Calculated properties

crystal; space group; method; remark; lowest optical-branch frequency at the BZ center (negative for an imaginary mode) [cm-1]
AtCoO6Ra; P312, no. 149; PET-MAD-S 1.6 (machine-learned potential); -; 80.46
Br2IK; R-3m, no. 166; SevenNet-0 (machine-learned potential); -; 46.55
BeBr4Cu2; I-42m, no. 121; PBEsol; -; 52.10
Co2NiSi5V; P3m1, no. 156; PBEsol; -; 105.0
Ba2Nb2O7; C2/m, no. 12; MACE-MPA-0 (machine-learned potential); -; 52.25
GeSi5W3; I4mm, no. 107; PBEsol; -; 108.8
CoS2Ti6; P-62m, no. 189; r2SCAN; -; 153.9
Cr3Ge2V3; R32, no. 155; PET-OMat-S (machine-learned potential); -; 147.6
Ba4SSe3; R-3m; PET-MAD-S 1.6 (machine-learned potential); -; 48.65
Pt2Au2Cu3; P-1; MACE-MPA-0 (machine-learned potential); -; 60.95
AlCu3Ni; R3m, no. 160; EAM (force field); -; 51.57
Fe3Ni2Pt4; C2/m, no. 12; PBEsol; -; 83.79
CoFe4Mn; P3m1, no. 156; MEAM (force field); -; 58.05
Bi2Cl2MgMnS4; C2/m, no. 12; PBEsol; not the ground state; 42.52
Rb2TeO2F4; I4/m; PBEsol; -; 67.64
CrO4Sn; I-4m2, no. 119; PBEsol; -; 50.53